dissociative ionization of gas-phase MoF$_{2}$(NH$_{2}$) by electron impact to give MoF(NH$_{2}$)⁺ + F + 2e⁻
functional: ωB97M-V//ωB97X-D3(BJ)
remark: not checked against measurements
minimum energy thermochemically required for the reaction at 0 K: 13.22 eV

amorphous SiO$_{2}$ film surface with an areal OH density of 4.1/nm², reaction O-H* + HfCp(NMe2)3 → O-Hf(C5H5)(NMe2)2* + HNMe2 (HfCp(NMe2)3 = (cyclopentadienyl)tris(dimethylamido)hafnium) at a full inhibitor layer of butyl(dimethylamino)dimethylsilane (bound by SiMe2(nBu)(NMe2) + H* → SiC6H15* + C2H7N; 2.1 per nm²), less one molecule per cell,, 1.45 nm² surface unit cell
functional: HSE06-D3(BJ)//r2SCAN+rVV10
remark: not checked against measurements; an unconfirmed saddle; one patch of a glass that a learned potential made; the slab has a lower form
apparent activation energy relative to the separated reactants: -0.95 eV
surface reaction barrier starting from the adsorbed state: 0.15 eV
change in transition-state energy due to the inhibitor (inhibited − uninhibited, most favorable site on each): 0.72 eV

ZnEt2 adsorbed on bare Si0.5Ge0.5(100), with buckled dimers (p(2×2)), coverage 0.82 per nm², intact
functional: ωB97M-V//r2SCAN+rVV10
remark: the same calculation in r2SCAN+rVV10 missed its lab check; one random arrangement of the alloy; at best metastable, as a reacted form is lower in r2SCAN+rVV10
adsorbate binding energy E$_{b}$ (more negative = stronger binding): -0.89 eV

Si-N bond-breaking reaction in wet etching of silicon nitride (modeled as a Si(OH)$_{3}$-N(SiH$_{3}$)$_{2}$ cluster) by aqueous OH⁻ with N(CH$_{3}$)$_{4}$⁺, 3 additional explicit water molecules, 1 M preassociated etchant, associative pathway
functional: ωB97M-V/C-PCM//B3LYP-D4
remark: this method missed its lab check; the change with temperature is unreliable; ωB97M-V's Si-N barriers are far below those from measured etch rates
log10(k$_{Eyring}$/s⁻¹) per bond at 80 °C with 1 mol/L pre-associated etchant: 1.4

AlN (10$\bar{1}$0) surface, NH$_{2}$:Al = 1:1 and H:N = 1:1 in the top layer, NH$_{2}$ on Al and H on N, reaction N-AlCl2* + H → N-AlCl* + HCl (ligand's removal by a hydrogen atom; following N-H* + AlCl3 → N-AlCl2* + HCl; the grafted Al is bonded to one N and two NH2 of the surface), surface cell area 0.93 nm²
functional: rev-vdW-DF2//r2SCAN+rVV10
remark: not checked against measurements
reactant adsorption energy (negative if bound): -0.14 eV
ΔE$_{rxn}$ from the separated reactants to the separated products: 0.59 eV
product-complex energy relative to the separated reactants (products adsorbed, not yet desorbed): 0.42 eV
ΔE$_{des}$ of the gaseous product: 0.18 eV

non-crystalline In–Ga–Zn oxide with [In]:[Ga]:[Zn] = 4:1:1, In atom (with a share of the trapped electrons; neighbours O at 2.18, 2.19, 2.23 and 2.56 Å; nearest metal In at 2.95 Å; 1.73 Å from the defect) at an O vacancy holding one H (charge -1; as H on metal; the missing O was bonded to 2 In and 1 Ga; nearest metals In at 1.7 Å, In at 1.8 Å, In at 2.1 Å, In at 3.0 Å and In at 3.6 Å)
functional: HSE06 ΔSCF on r2SCAN geometries
remark: not checked against measurements; a learned potential made the glass; it may ionize in a larger cell; metals trap two of the electrons, and in HSE06 such forms are almost never as stable as charge +1; without the cell's charged background, about 0.2 eV higher per unit of positive charge
In 3d XPS binding energy shift vs. the mean over In atoms in the defect-free film: -0.32 eV

β-Si3N4(0001) with 6.0 F and 6.0 NH per nm², recoil ejection of SiF from the surface, kick 25° from the outward normal at a random open azimuth to the group SiF as a whole, which has 3 Si-N bonds to the surface and whose Si lies 1.28 Å below the highest atom, 1.50 nm² cell at 0 K
functional: PBEsol on r2SCAN geometries
remark: not checked against measurements
energy required to fully detach neutral SiF without re-optimisation of either fragment: 13.35 eV

amorphous TiO$_{2}$ film surface with an areal OH density of 4.1/nm², ethanol adsorbed, 1.46 nm² surface unit cell
functional: transition-state theory on r2SCAN+rVV10
remark: not checked against measurements; one patch of a glass that a learned potential made
Arrhenius activation energy of molecular desorption at 250 °C: 1.13 eV
log10(ν$_{des}$ / s⁻¹) for desorption of the intact molecule at 250 °C: 17.7
log10 of the rate constant for non-dissociative desorption in s⁻¹ at 150 °C: 4.1
log10 of the rate constant for non-dissociative desorption in s⁻¹ at 250 °C: 6.7
log10 of the rate constant for non-dissociative desorption in s⁻¹ at 350 °C: 8.5
log10 of the rate constant for non-dissociative desorption in s⁻¹ at 450 °C: 9.7

pristine copper (111) substrate, N atom (bonded to 3 C, and to Cu of the surface) of intact adsorbed NMe3, θ = 1.14 nm⁻²
functional: r2SCAN ΔSCF on r2SCAN+rVV10 geometries
remark: not checked against measurements
core-level N 1s binding-energy shift (relative to N bonded to 3 C in gaseous NMe3, after adding the adsorbate-free surface's work function): 0.06 eV
initial-state part of the N 1s shift (relative to N bonded to 3 C in gaseous NMe3, after adding the adsorbate-free surface's work function): 2.60 eV
final-state (screening) part of the N 1s shift (relative to N bonded to 3 C in gaseous NMe3, after adding the adsorbate-free surface's work function): -2.54 eV

MgO, substitutional zinc impurity at the magnesium site, charge-state-specific ground-state geometry
functional: HSE
remark: not checked against measurements
(+/0) donor level above the valence band: 0.08 eV
pressure coefficient of ε(+1/0) − E$_{V}$: -1 meV/GPa
pressure coefficient of the energy separation from the (+1/0) level up to the CBM: 66 meV/GPa

monoclinic ZrO$_{2}$ [P2$_{1}$/c, #14], interstitial hydrogen, charge-state-specific ground-state geometry
functional: HSE
remark: not checked against measurements
(+/-) transition level above the valence band: 4.02 eV
pressure coefficient of ε(+1/-1) − E$_{V}$: 6 meV/GPa
pressure coefficient of the energy separation from the (+1/-1) level up to the CBM: -9 meV/GPa

surface pair a-Si$_{3}$N$_{4}$ (NH$_{2}$ at 4.3 nm⁻², NH at 4.3 nm⁻²) versus a-SiO$_{2}$ (OH at 4.1 nm⁻²), initial uptake of (1,3-cyclohexadiene)(p-cymene)ruthenium with no inhibitor, p$_{precursor}$ = 10 Pa
functional: transition-state theory on HSE06-D3(BJ)//r2SCAN+rVV10 (no better than guessing on published processes)
remark: r2SCAN+rVV10 missed its lab check on sticking probabilities; first steps on ideal surfaces, not a film's selectivity; one patch of a glass that a learned potential made; the limits are for a further step that takes 1 s or no time; the slab has a lower form; this approach missed its lab check on selectivity; uptake on Si3N4 may be too low; uptake on SiO2 may be too low
lower limit of log10(uptake rate on Si$_{3}$N$_{4}$ / uptake rate on SiO$_{2}$) at 150 °C: -15.8
lower limit of log10(uptake rate on Si$_{3}$N$_{4}$ / uptake rate on SiO$_{2}$) at 250 °C: -15.1
lower limit of log10(uptake rate on Si$_{3}$N$_{4}$ / uptake rate on SiO$_{2}$) at 350 °C: -14.6
log10 of the Si$_{3}$N$_{4}$/SiO$_{2}$ uptake rate ratio, upper limit, at 150 °C: -4.1
log10 of the Si$_{3}$N$_{4}$/SiO$_{2}$ uptake rate ratio, upper limit, at 250 °C: -0.4
log10 of the Si$_{3}$N$_{4}$/SiO$_{2}$ uptake rate ratio, upper limit, at 350 °C: 2.2

an N vacancy in a stack of monoclinic HfO2(010) between TiN(001) electrodes, 4.2 Å inside the electrode from interface 1, at a site bonded to 6 Ti, 9.4×10¹³ per cm²
functional: HSE
remark: one site in one model; only its sign was checked against measurements
electron Schottky barrier shift (positive if the effective work function rises): 0.01 eV

reaction Ru(cyclo[C(CH2CH3)CCHCHCH])(dmpd)* → Ru(dmpd)* + cyclo[C(CH2CH3)CCHCHCH]* on Ru(10-15), dmpd: 2,4-dimethylpentadienyl
functional: rev-vdW-DF2
remark: this method missed its lab check
forward activation barrier from the adsorbed reactant: 0.91 eV

the gas-phase protolysis ZrF4 + CH3OH → Zr(CH3O)F3 + HF
functional: transition-state theory with Eckart tunneling on r2SCAN-D4//ωB97X-D3(BJ)
remark: the same calculation in ωB97M-V missed its lab check on rates; overstated, as the saddle lies below the reactants
decadic logarithm of the reaction rate constant in cm³ per molecule per second at 100 °C in the high-pressure limit: -14.0
decadic logarithm of the reaction rate constant in cm³ per molecule per second at 200 °C in the high-pressure limit: -13.3
decadic logarithm of the reaction rate constant in cm³ per molecule per second at 300 °C in the high-pressure limit: -13.1
decadic logarithm of the reaction rate constant in cm³ per molecule per second at 400 °C in the high-pressure limit: -13.1

InAs, substitutional antimony impurity at the indium site, q = +2, without phonon-carrier scattering
functional: PBEsol (partly with r2SCAN force constants) + T-matrix and Boltzmann transport
remark: the same calculation in r2SCAN missed its lab check on dopants that give free carriers; the defect's scattering is probably a little low; the host's gap nearly or wholly closes in this functional
lattice thermal conductivity κ$_{L}$ (300 K, 1e17 defects/cm³): 20.8 W m⁻¹ K⁻¹
lattice thermal conductivity at room temperature for a defect concentration of 1 × 10¹⁸ cm⁻³: 20.7 W m⁻¹ K⁻¹
lattice thermal conductivity at room temperature for a defect concentration of 1 × 10¹⁹ cm⁻³: 20.0 W m⁻¹ K⁻¹
κ$_{ph}$ (T = 300 K, N$_{def}$ = 1 × 10²⁰ cm⁻³): 16.4 W m⁻¹ K⁻¹
lattice thermal conductivity at room temperature for a defect concentration of 1 × 10²¹ cm⁻³: 10.2 W m⁻¹ K⁻¹

CH$_{3}$CH$_{2}$CH$_{2}$* decomposition to CH$_{3}$CH$_{2}$CH* + H* over Mo/N-terminated β-Mo$_{2}$N(001)
functional: optB88-vdW//rev-vdW-DF2
remark: not checked against measurements
ΔE of reaction with adsorbates at infinite separation: -0.02 eV

3C-SiC [F$\bar{4}$3m, #216], substitutional manganese impurity at the silicon site
functional: HSE
remark: less sure for a partly filled d or f shell; this method missed its lab check
(+/0) donor level above the valence band: 1.15 eV
(+/0) donor level below the conduction band: 1.08 eV
(0/-) acceptor level above the valence band: 1.63 eV
(0/-) acceptor level below the conduction band: 0.60 eV

amorphous HfO$_{2}$ film surface with an areal OH density of 6.7/nm², reaction O-H* + HfCp2Cl2 → O-Hf(C5H5)2Cl* + HCl (HfCp2Cl2 = dichlorobis(cyclopentadienyl)hafnium), 1.19 nm² surface unit cell
functional: HSE06-D3(BJ)//r2SCAN+rVV10
remark: r2SCAN+rVV10 missed its lab check on barriers; one patch of a glass that a learned potential made
surface reaction barrier starting from the adsorbed state: 0.90 eV
apparent activation energy relative to the separated reactants: -0.80 eV

wurtzite ZnO [P63mc], In on Zn's site next to a vacancy of Zn, charge +1, spin 1, about Cs symmetry, nucleus: O with 3 Zn at 1.91 to 1.94 Å, 3.56 Å from the atom with the most spin
functional: r2SCAN on HSE06 geometries
remark: in a test radical the isotropic part was over 25% off the all-electron value
¹⁷O isotropic hyperfine coupling constant: -5.80 MHz
oxygen-17 anisotropic hyperfine constant b, defined by A∥ = a + 2b: -5.89 MHz

gas-phase dissociative ionization e⁻ + Fe(CO)3(CNMe) → Fe(CO)3⁺ + CNMe + 2 e⁻, CNMe: methyl isocyanide
functional: ωB97M-V//ωB97X-D3(BJ)
remark: not checked against measurements; far from the other functionals; a ground state's spin is unsure
minimum energy thermochemically required for the reaction at 0 K: 8.15 eV

reaction Ti(N(CH3)2)2* + H* → Ti(N(CH3)2)* + HN(CH3)2* on Si-terminated TiSi(210) (axes b < c < a)
functional: harmonic transition-state theory on rev-vdW-DF2
remark: this method missed its lab check on barriers; a lower minimum lies just before the saddle; only an estimate, as no saddle converged
log₁₀(k$_{1}$/s⁻¹), forward step, per site with θ = 1 for each adsorbed reactant, T = 200 °C: -2.7
log₁₀(k$_{1}$/s⁻¹), forward step, per site with θ = 1 for each adsorbed reactant, T = 300 °C: 0.1
log₁₀(k$_{1}$/s⁻¹), forward step, per site with θ = 1 for each adsorbed reactant, T = 400 °C: 2.0

dissociation of adsorbed CH$_{3}$CH into CH$_{3}$C* and H* on Al-terminated Al$_{3}$Ta(110)
functional: r2SCAN+rVV10//rev-vdW-DF2
remark: the same calculation in rev-vdW-DF2 missed its lab check
forward activation barrier from the adsorbed reactant: 0.88 eV

F-covered amorphous Al$_{2}$O$_{3}$ (7.2 F atoms/nm²), ligand transfer F* + SnCl4 → Cl* + SnFCl3, which hands Cl to a top Al atom (originally bonded to 2 O and 2 F), surface unit cell of 1.11 nm²
functional: r2SCAN+rVV10
remark: one patch of a glass that a learned potential made; the surface is metastable, as it has a lower form
d_Cl-Al (new bond, product): 2.08 Å

gas-phase dissociative electron attachment e⁻ + SnH2(NHMe2) → SnH2⁻ + HNMe2
functional: PBE0-D3(BJ)//ωB97X-D3(BJ)
remark: not checked against measurements
minimum energy thermochemically required for the reaction at 0 K: -0.17 eV

a-InGaZnO$_{4}$ obtained at a quenching rate of 3 K ps⁻¹, Ga atom (neighbours O at 1.82, 1.85 and 1.94 Å; nearest metal Zn at 2.84 Å; 1.83 Å from the defect) with the most spin in its sphere at an O vacancy holding one H (charge 0; as H on metal; the missing O was bonded to 1 In, 1 Ga and 2 Zn; nearest metals Ga at 1.8 Å, Zn at 2.1 Å, In at 2.4 Å, Zn at 2.5 Å and Ga at 3.5 Å)
functional: LAK on r2SCAN geometries
remark: not checked against measurements; a learned potential made the glass; it may ionize in a larger cell; the isotropic part lacks core polarization; this form is never the stable one in HSE06
Fermi contact term of the ⁶⁹Ga nucleus: 1619 MHz
smallest-magnitude principal value of the ⁶⁹Ga hyperfine tensor: 1550 MHz
⁶⁹Ga hyperfine principal value (intermediate in magnitude): 1552 MHz
⁶⁹Ga hyperfine principal value (largest in magnitude): 1754 MHz

aqueous conversion of [La(C4H4O6)(H2O)7]⁺ (capped square antiprismatic, singlet, ligand bound by 2 carboxyl O, protonated at alcohol O ×2) to [La(C4H4O6)(H2O)6]⁺ (dodecahedral, singlet, ligand bound by 2 carboxyl O, protonated at alcohol O ×2), balanced by liquid water; ligand, in any protonation state: L-tartrate
functional: PBE0-D3(BJ)/SMD//B3LYP-D4 with no outer waters
remark: not checked against measurements
standard Gibbs free energy change at 25 °C: -9.5 kJ mol⁻¹

SiCl$_{3}$CH$_{2}$CHCH$_{2}$* -> SiCl$_{2}$CH$_{2}$CHCH$_{2}$* + Cl* on IrSi(011) with Si termination, in the b < a < c setting
functional: r2SCAN+rVV10//rev-vdW-DF2
remark: the same calculation in rev-vdW-DF2 missed its lab check
forward activation barrier from the adsorbed reactant: 0.75 eV
transition-state energy relative to the gas-phase reactant: -0.85 eV

Si-C bond breaking in the Si(CH$_{2}$SiH$_{3}$)(OH)$_{2}$-CH$_{2}$SiH$_{3}$ model cluster for SiC or SiCO (etch species: HF$_{2}$⁻, solvent: water), 3 additional explicit water molecules, 1 M etchant, associative mechanism
functional: ωB97M-V/C-PCM//B3LYP-D4
remark: this method missed its lab check
maximum Gibbs energy rise from the reactants or any minimum to a later transition state at 25 °C: 145.6 kJ mol⁻¹
log10 of the Eyring rate constant per bond (s⁻¹) at 25 °C and 1 M etchant: -12.7

F atom transfer from adsorbed SiF$_{2}$I to the Si-terminated (112) surface of tetragonal WSi$_{2}$, leaving SiFI*
functional: rev-vdW-DF2
stretched Si-F bond length in the TS geometry (bond breaking): 1.76 Å
abs(ν$_{imag}$) at the TS, rigid slab: 6 cm⁻¹
net QTAIM charge on the adsorbate in the transition state: -0.46 e
ZPVE correction to the forward barrier height: -0.02 eV

amorphous Ga-Zn oxide (Ga:Zn = 1:1), Zn atom (neighbours O at 1.94, 1.95, 1.98 and 2.11 Å; H at 1.90 Å; nearest metal Zn at 2.69 Å; 1.9 Å from the defect) at interstitial H (charge 0; as H on metal; nearest metals Zn at 1.7 Å, Zn at 1.9 Å, Ga at 3.1 Å, Zn at 3.4 Å and Ga at 3.6 Å)
functional: LAK on r2SCAN geometries
remark: a learned potential made the glass; the structure isn't a minimum in HSE06; this form is never the stable one in HSE06
s-orbital spin population in the atom's PAW sphere: -0.010 electrons
atomic p spin population (PAW sphere): -0.011 electrons
atomic d spin population ρ$_{d}$ within the PAW radius: 0.063 electrons

gas-phase reaction SbCl3(PMe3) → SbCl3 + PMe3
functional: a collision-limit estimate on ωB97M-V//PBE0-D3(BJ)
remark: not checked against measurements
log10 of an upper bound on the high-pressure rate constant in s⁻¹ at 200 °C: 12.9